Task: estimate the r2SCAN with a full core hole result for an O atom (neighbours Ga at 1.83 Å (which has 4 O), Zn at 2.00 Å (4 O), In at 2.08 Å (5 O)) in low-density a-InGaZnO₄ model with ρ = 4.75 g·cm⁻³ (defect-free, melt-quenched sample 1, broadened by 1 eV, energy scale aligned to the experimental peak of ZnO) (remark: not checked against measurements; a learned potential made the glass).
Answer: peak cross-section of the O K-edge absorption (1st of 3 peaks) 1.09 Mb, peak cross-section of the O K-edge absorption (2nd of 3 peaks) 0.59 Mb and peak cross-section of the O K-edge absorption (3rd of 3 peaks) 0.42 Mb

Task: estimate the transition-state theory on r2SCAN+rVV10 result for the etch step (*O)3Si(CH3) + HF(g) → (*O)3SiF + CH4(g) (HF replacing CH3) on amorphous SiO₂ surface bearing 4.1 Si-CH₃ groups per square nanometer (initial d(Si-O) = 1.61, 1.64, 1.66 Å and d(Si-C) = 1.84 Å at the reacting Si, 1.84 Å bond broken, cell area 1.45 nm²) (remark: this method missed its lab check on barriers; may include the release of crowding strain; one patch of a glass that a learned potential made; one site of one small amorphous model).
Answer: log10 of the rate of crossing the barrier in s⁻¹ (from the gas at 1 Torr, per free site, 25 °C) -22.8, log10 of the rate of crossing the barrier in s⁻¹ (from the gas at 1 Torr, per free site, 250 °C) -12.0, log10 of the rate of crossing the barrier in s⁻¹ (from the gas at 1 Torr, per free site, 600 °C) -6.2, log10 of the rate constant of crossing the barrier in s⁻¹ (from the adsorbed state, 25 °C) -20.2, log10 of the rate constant of crossing the barrier in s⁻¹ (from the adsorbed state, 250 °C) -6.6 and log10 of the rate constant of crossing the barrier in s⁻¹ (from the adsorbed state, 600 °C) 0.6

Task: estimate the HSE06 result for YNiGa in Pnma (structure optimized with r2SCAN, axes chosen so that c > a > b).
Answer: mean Fermi velocity 4.89 ×10⁵ m/s

Q: What does ωB97M-V//ωB97X-D3(BJ) give for the gas-phase dissociative ionization e⁻ + tBuI → tBu + I⁺ + 2 e⁻ (parent molecule: tert-butyl iodide)?
A: The thermochemical threshold energy at 0 K is 12.54 eV.

Task: estimate the LDA result for wurtzite AlN alloyed with La at 25% of the cation sites (zero stress, single Al₃₆La₁₂N₄₈ SQS, monodomain state) (remark: not checked against measurements).
Answer: piezoelectric constant e33 1.29 C/m², piezoelectric constant e31 -0.80 C/m², piezoelectric constant e15 -0.68 C/m² and piezoelectric constant e31,f of a clamped film -1.30 C/m²

Q: What does r2SCAN+rVV10 give for a free-standing (110) slab of polar orthorhombic (Pca21) HfO₂ with 8 cation layers (polarization along c, HF adsorbed on both sides, 3 per side per 36 Å² surface cell) (remark: not checked against measurements; sensitive to the arrangement of H; the k-mesh can miss a band edge)?
A: The ionisation energy (mean of both faces) is 7.91 eV, the electron affinity (mean of both faces) is 2.85 eV and the theoretical band gap (counting any surface states) is 5.06 eV.

Q: What does rev-vdW-DF2//r2SCAN+rVV10 give for the reaction Mo(CO)6 → Mo(CO)6* (between the inhibitors) at a full inhibitor layer of trimethylamine (bound by NMe3 → C3H8N* + ½ H2; 3.3 per nm²) on clean Mo(110) surface (1.54 nm² surface unit cell) (remark: not checked against measurements)?
A: The reaction energy (from the separated reactants to the adsorbed products) is -1.97 eV.

Task: estimate the PBE0-D3(BJ)/SMD//B3LYP-D4 result for Si–N bond cleavage by aqueous H₂PO₄⁻ in the silicon nitride cluster model Si(NH₂)₂F-NHSiH₃ (extra explicit waters: 3, etchant: 1 M, mechanism: associative) (remark: this method missed its lab check; a structure keeps a stray imaginary mode).
Answer: Gibbs energy of the product complex relative to the separated reactants (25 °C) -50.4 kJ/mol

Q: What does LAK give for MoSi2-type Ti2Pd in I4/mmm (r2SCAN structure)?
A: The mean Fermi velocity is 4.86 ×10⁵ m/s.

Q: What does r2SCAN+rVV10 on rescaled rev-vdW-DF2 geometries give for tungsten replacing one host atom in the outermost plane of the ruthenium (101̄0) surface (remark: the same calculation in rev-vdW-DF2 missed its lab check on pure metals)?
A: The substitution energy (W taken from solid W, Ru returned to solid Ru) is -0.11 eV and the segregation energy (from the like site 4.6 Å deep, negative if this site is favored) is 0.10 eV.

Task: estimate the ωB97M-V//ωB97X-D3(BJ) result for gaseous SiHFClI (name: chlorofluoroiodosilane).
Answer: vertical ionization energy 10.18 eV and adiabatic ionization energy 9.80 eV

Q: What does r2SCAN give for an O atom (bonded to 3 In and 1 Zn at 2.07 to 2.15 Å) in amorphous multicomponent oxide with In, Ga and Zn cations in a mole ratio of 3:1:1 (sample 4, generated by quenching, no defect introduced) (remark: such values missed their lab check; a learned potential made the glass)?
A: The quadrupole coupling C_Q of ¹⁷O is 2.87 MHz and the field-gradient asymmetry η is 0.78.

Q: What does ωB97M-V/SMD//B3LYP-D4 give for the aqueous cleavage of the Sb-O bond of Sb(OH)2-OSb(OH)2 (a cluster model of the native oxide of a III-V compound of Sb) by acid hydrolysis with H3O⁺ (extra explicit waters: 3, etchant: 1 M, mechanism: associative) (remark: this method missed its lab check; no saddle was found, so a constrained structure stands in for it; in ωB97M-V/SMD it lies below a neighboring minimum, so is no barrier from that side; probably too high, as the hydronium must stay beside the bond)?
A: The Gibbs energy of the fourth transition state relative to the separated reactants (Sb-O breaks, 25 °C) is 24.5 kJ/mol.

Task: estimate the HISS result for oxygen vacancy with incorporated hydrogen near the interface of amorphous SiO₂ on amorphous InGaZnO₄, model 2 (a-SiO₂ side of interface 1, d = 5.7 Å) (remark: one site in one model; the passivant doesn't stay bonded at the defect; its depth differs with its charge; not checked against measurements).
Answer: binding energy (positive if bound) relative to a free H atom (Fermi level at the VBM of amorphous InGaZnO4) 5.64 eV and binding energy (positive if bound) relative to a free H atom (Fermi level at mid-gap of amorphous InGaZnO4) 3.87 eV

Q: What does r2SCAN-D4//PBE0-D3(BJ) give for the gas-phase reaction AlH3(PMe3) → AlH3 + PMe3 (remark: this method missed its lab check)?
A: The bond dissociation enthalpy at 298 K is 121.5 kJ/mol.

Q: What does RPBE//rev-vdW-DF2 give for the reaction 3/2 Zn(C2H5)2(g) + 1/2 [IrCl3]2(g) → Ir(s) + 3/2 ZnCl2(g) + 3/2 C2H4(g) + 3/2 C2H6(g) (remark: this method missed its lab check, putting depositions too far uphill)?
A: The electronic reaction energy is -4.19 eV, the reaction free energy with each gas at 1 bar (200 °C) is -5.77 eV, the reaction free energy with each gas at 1 bar (300 °C) is -6.07 eV and the reaction free energy with each gas at 1 bar (400 °C) is -6.38 eV.

Task: estimate the ωB97M-V//ωB97X-D3(BJ) result for gaseous InMe(NHtBu) (name: (tert-butylamido)(methyl)indium) (remark: not checked against measurements).
Answer: vertical ionization energy 6.98 eV, adiabatic ionization energy 5.83 eV, vertical electron affinity 0.98 eV, adiabatic electron affinity 1.59 eV and anion vertical detachment energy 1.84 eV

Task: estimate the HSE06-D3(BJ)//r2SCAN+rVV10 result for the reaction Al(acac)2* + Hacac(g) → Al(acac)3* + H* (on O) at a top Al atom (originally bonded to 3 O) on clean a-Al₂O₃ (surface unit cell of 1.11 nm²) (remark: not checked against measurements; a state may be metastable; crowded by its periodic images; one patch of a glass that a learned potential made).
Answer: reaction energy of the ligand's uptake -1.12 eV

Q: What does HSE06 on r2SCAN geometries give for an O atom (neighbours Ga at 1.85 Å (which has 3 O), Ga at 1.87 Å (4 O), In at 2.45 Å (5 O); 2.32 Å from the defect) at an O vacancy holding one H (charge 0; as H on metal; the missing O was bonded to 3 In and 1 Ga; nearest metals In at 1.8 Å, In at 2.4 Å, Ga at 2.5 Å, In at 3.5 Å and In at 3.6 Å) in amorphous multicomponent oxide with In, Ga and Zn cations in a mole ratio of 2:1:1 (remark: not checked against measurements; a learned potential made the glass; this form is never the stable one in HSE06)?
A: The isotropic ¹⁷O hyperfine coupling is -31.0 MHz, the principal ¹⁷O hyperfine value (smallest in size) is -15.7 MHz, the principal ¹⁷O hyperfine value (middle in size) is -16.2 MHz and the principal ¹⁷O hyperfine value (largest in size) is -61.1 MHz.

Q: What does binary-encounter-Bethe (BEB) theory on Hartree-Fock orbitals with an ωB97M-V threshold give for gaseous B(CF3)3 (name: tris(trifluoromethyl)borane) (remark: not checked against measurements; its ionization threshold is unsure)?
A: The total electron-impact ionization cross section at 15 eV is 0.130 Å², the total electron-impact ionization cross section at 20 eV is 0.739 Å², the total electron-impact ionization cross section at 30 eV is 4.32 Å², the total electron-impact ionization cross section at 50 eV is 9.34 Å², the total electron-impact ionization cross section at 70 eV is 11.8 Å² and the total electron-impact ionization cross section at 100 eV is 13.1 Å².

Task: estimate the RPBE on rescaled rev-vdW-DF2 geometries result for Cu_W in W(110) (site depth 2.2 Å) (remark: the same calculation in rev-vdW-DF2 missed its lab check on pure metals).
Answer: substitution energy (Cu taken from solid Cu, W returned to solid W) 1.42 eV and segregation energy (from the like site 4.4 Å deep, negative if this site is favored) -0.03 eV

Task: estimate the r2SCAN ΔSCF result for an added N atom (bonded to 2 Ti at 1.87 to 1.94 Å and 1 Hf at 1.99 Å; 1.7 Å into the monoclinic HfO2(010) from the electrode's outer plane) at interstitial N (1.7 Å into the monoclinic HfO2(010) from the electrode's outer plane) in a stack of TiN(001)/m-HfO₂(010)/TiN(001) stack with 3.7 extra O atoms per nm² (remark: atoms' shifts narrowly missed their lab check; one small model of the interface; includes a wider rearrangement of the stack).
Answer: core-level N 1s binding energy (from the Fermi level, calibrated to one measured line) 395.33 eV and core-level N 1s binding-energy shift (relative to the mean line inside the electrode without the defect) -1.83 eV

Task: estimate the DLPNO-CCSD(T)/CBS//B3LYP-D4 plus ωB97M-V/SMD solvation result for the aqueous cleavage of the Si-O bond of Si(OH)2F-OSiH3 (a cluster model of SiO2) by HF (3 further explicit waters, etchant at 1 mol/L, associative path) (remark: this method missed its lab check; the change with temperature is unreliable).
Answer: log10 of the Eyring rate per bond in s⁻¹ (80 °C, 1 mol/L of etchant) 3.6

Task: estimate the r2SCAN result for Ag-site Nb at the energy barrier top for 1/6[112̄] shear on (111) in Ag (elemental silver) in Fm3̄m.
Answer: Bader charge of Nb (on the site nearest the fault plane) 1.07 e, distance from Nb to its nearest atom (on the site nearest the fault plane) 2.849 Å, Bader charge of Nb (far from the fault) 1.08 e, distance from Nb to its nearest atom (far from the fault) 2.908 Å and relaxation volume (far from the fault) 1.8 Å³